First-principles data

Crystal  Case  Method  Remark  Result
gaseous GaMe2(NMe2)  name: (dimethylamido)dimethylgallium  r2SCAN-D4//ωB97X-D3(BJ)  this method's mean absolute error is over its lab check's limit  vertical ionization potential 7.69 eV
gaseous WF3Cl  name: chlorotrifluorotungsten  PBE0-D3(BJ)//ωB97X-D3(BJ)  not checked against measurements; a ground state's spin is unsure  vertical ionization potential 9.29 eV; adiabatic ionization energy (AIE) 8.37 eV; EA_v 1.74 eV; adiabatic electron affinity (AEA) 2.28 eV
gaseous NbOCl3  name: trichlorooxoniobium  CCSD(T)//ωB97X-D3(BJ)  not checked against measurements  vertical ionization potential 12.14 eV; adiabatic ionization energy (AIE) 11.83 eV; EA_v 1.55 eV; adiabatic electron affinity (AEA) 2.17 eV; first VDE of the corresponding monoanion 2.58 eV
gaseous V(OH)  name: hydroxovanadium  ωB97M-V//ωB97X-D3(BJ)  not checked against measurements  vertical ionization potential 6.86 eV; adiabatic ionization energy (AIE) 6.73 eV; EA_v 0.72 eV; adiabatic electron affinity (AEA) 0.76 eV; first VDE of the corresponding monoanion 0.78 eV
gaseous BF3(OH2)  name: aquatrifluoroboron  B2GP-PLYP-D3(BJ)//ωB97X-D3(BJ)  not checked against measurements; an electronic state is unsure  vertical ionization potential 14.43 eV
gaseous SnCl(NH2)  name: amidochlorotin  CCSD(T)//ωB97X-D3(BJ)  not checked against measurements  vertical ionization potential 9.75 eV; adiabatic ionization energy (AIE) 9.10 eV; EA_v 0.46 eV; adiabatic electron affinity (AEA) 0.84 eV; first VDE of the corresponding monoanion 1.43 eV
gaseous AlH(tBu)  name: (tert-butyl)hydridoaluminium  r2SCAN-D4//ωB97X-D3(BJ)  not checked against measurements  vertical ionization potential 7.12 eV; EA_v 0.62 eV; adiabatic electron affinity (AEA) 0.98 eV; first VDE of the corresponding monoanion 1.20 eV
gaseous GeCl  name: chlorogermylidyne radical  B2GP-PLYP-D3(BJ)//ωB97X-D3(BJ)  not checked against measurements  vertical ionization potential 7.44 eV; adiabatic ionization energy (AIE) 7.34 eV; EA_v 1.07 eV; adiabatic electron affinity (AEA) 1.24 eV; first VDE of the corresponding monoanion 1.38 eV
gaseous WFCl2  name: dichlorofluorotungsten  ωB97M-V//ωB97X-D3(BJ)  not checked against measurements  vertical ionization potential 8.66 eV; EA_v 1.37 eV
gaseous FCO  name: fluoroformyl radical  ωB97M-V//ωB97X-D3(BJ)  not checked against measurements  vertical ionization potential 11.25 eV; EA_v 1.36 eV; adiabatic EA with a considerably stretched optimized anion 2.39 eV; VDE at the anion's greatly elongated equilibrium geometry 3.70 eV
gaseous TiCl3(NHtBu)  name: (tert-butylamido)trichlorotitanium  PBE0-D3(BJ)//ωB97X-D3(BJ)  not checked against measurements  vertical ionization potential 9.33 eV; EA_v 1.64 eV; adiabatic electron affinity (AEA) 2.16 eV; first VDE of the corresponding monoanion 2.56 eV
gaseous InEt  name: ethylindium  CCSD(T)//ωB97X-D3(BJ)  not checked against measurements  vertical ionization potential 7.28 eV; adiabatic ionization energy (AIE) 7.00 eV; EA_v 0.15 eV
gaseous MgMe(NH2)  name: amido(methyl)magnesium  r2SCAN-D4//ωB97X-D3(BJ)  not checked against measurements  vertical ionization potential 8.32 eV; adiabatic ionization energy (AIE) 8.25 eV
gaseous B(OMe)2  name: dimethoxoboron  CCSD(T)//ωB97X-D3(BJ)  not checked against measurements  vertical ionization potential 7.83 eV; adiabatic ionization energy (AIE) 6.03 eV; EA_v 0.25 eV; adiabatic electron affinity (AEA) 0.51 eV; first VDE of the corresponding monoanion 0.85 eV
gaseous Y(SiH3)3  name: tris(silyl)yttrium  r2SCAN-D4//ωB97X-D3(BJ)  not checked against measurements  vertical ionization potential 8.00 eV; AIE (cation rearranges) 6.24 eV; EA_v 1.66 eV; adiabatic electron affinity (AEA) 1.85 eV; first VDE of the corresponding monoanion 1.90 eV
gaseous Me2S2  name: dimethyl disulfide  PBE0-D3(BJ)//ωB97X-D3(BJ)  -  vertical ionization potential 8.75 eV; adiabatic ionization energy (AIE) 7.86 eV
gaseous Cu(NEtMe)  name: (ethylmethylamido)copper  B2GP-PLYP-D3(BJ)//ωB97X-D3(BJ)  not checked against measurements  vertical ionization potential 6.98 eV; adiabatic ionization energy (AIE) 6.70 eV; EA_v 0.71 eV; adiabatic electron affinity (AEA) 0.78 eV; first VDE of the corresponding monoanion 0.90 eV
gaseous Ge(dmamp)2  name: bis(1-dimethylamino-2-methyl-2-propoxo)germanium  PBE0-D3(BJ)//ωB97X-D3(BJ)  not checked against measurements  vertical ionization potential 6.87 eV; adiabatic ionization energy (AIE) 6.17 eV
gaseous SnMe3(Me-amd)  name: (N,N'-dimethylacetamidinato)trimethyltin  ωB97M-V//ωB97X-D3(BJ)  not checked against measurements  vertical ionization potential 7.47 eV; adiabatic ionization energy (AIE) 7.10 eV
gaseous Ge(allyl)Cl3  name: (allyl)trichlorogermane  r2SCAN-D4//ωB97X-D3(BJ)  not checked against measurements  vertical ionization potential 9.51 eV; adiabatic ionization energy (AIE) 9.02 eV; adiabatic electron affinity (AEA) 1.52 eV; first VDE of the corresponding monoanion 3.14 eV
gaseous WH6  name: tungsten hexahydride  CCSD(T)//ωB97X-D3(BJ)  not checked against measurements  vertical ionization potential 10.92 eV; AIE (cation rearranges) 8.73 eV; EA_v 0.92 eV; adiabatic electron affinity (AEA) 1.48 eV; first VDE of the corresponding monoanion 2.56 eV
gaseous SiF4(PMe3)  name: tetrafluoro(trimethylphosphine)silicon  r2SCAN-D4//ωB97X-D3(BJ)  not checked against measurements  vertical ionization potential 9.56 eV; AIE (cation is a loosely bound fragment complex) 7.66 eV
gaseous ClCO  name: chloroformyl radical  PBE0-D3(BJ)//ωB97X-D3(BJ)  not checked against measurements  vertical ionization potential 10.28 eV; EA_v 1.33 eV; adiabatic EA with the anion optimized to a complex of weakly interacting fragments 3.03 eV; VDE of the anion (dissociated into weakly bound fragments) 3.68 eV
gaseous Mo(C6H6)(CO)  name: (benzene)(carbonyl)molybdenum  r2SCAN-D4//ωB97X-D3(BJ)  not checked against measurements  vertical ionization potential 6.57 eV; adiabatic ionization energy (AIE) 6.47 eV; EA_v 0.63 eV; adiabatic electron affinity (AEA) 0.85 eV; first VDE of the corresponding monoanion 1.01 eV
gaseous GeMe2(iPr)  name: isopropyldimethylgermanium  r2SCAN-D4//ωB97X-D3(BJ)  not checked against measurements  vertical ionization potential 7.13 eV; adiabatic ionization energy (AIE) 6.25 eV; EA_v 0.47 eV; adiabatic electron affinity (AEA) 1.24 eV; first VDE of the corresponding monoanion 1.70 eV
gaseous SbCl2(NCO)  name: dichloro(isocyanato)antimony  ωB97M-V//ωB97X-D3(BJ)  not checked against measurements  vertical ionization potential 10.88 eV; adiabatic ionization energy (AIE) 10.23 eV; EA_v 0.46 eV; adiabatic electron affinity (AEA) 1.96 eV; first VDE of the corresponding monoanion 3.71 eV
gaseous TiClBr3  name: tribromochlorotitanium  PBE0-D3(BJ)//ωB97X-D3(BJ)  -  vertical ionization potential 10.41 eV
gaseous SiH2(PMe3)  name: dihydrido(trimethylphosphine)silicon  B2GP-PLYP-D3(BJ)//ωB97X-D3(BJ)  not checked against measurements  vertical ionization potential 7.24 eV; adiabatic ionization energy (AIE) 6.50 eV
gaseous GaMe2Cl  name: chlorodimethylgallium  ωB97M-V//ωB97X-D3(BJ)  -  vertical ionization potential 10.08 eV
gaseous BCl(NMe2)2  name: chlorobis(dimethylamino)borane  r2SCAN-D4//ωB97X-D3(BJ)  this method's mean absolute error is over its lab check's limit  vertical ionization potential 7.72 eV
gaseous B(SiCl3)Cl2  name: dichloro(trichlorosilyl)borane  B2GP-PLYP-D3(BJ)//ωB97X-D3(BJ)  not checked against measurements  vertical ionization potential 10.65 eV; adiabatic ionization energy (AIE) 9.85 eV; EA_v 0.99 eV; adiabatic electron affinity (AEA) 1.52 eV; first VDE of the corresponding monoanion 2.00 eV
gaseous AsO2(OH)  name: hydroxodioxoarsenic  r2SCAN-D4//ωB97X-D3(BJ)  not checked against measurements  vertical ionization potential 11.69 eV; adiabatic ionization energy (AIE) 11.36 eV; EA_v 0.89 eV; adiabatic electron affinity (AEA) 2.44 eV; first VDE of the corresponding monoanion 3.37 eV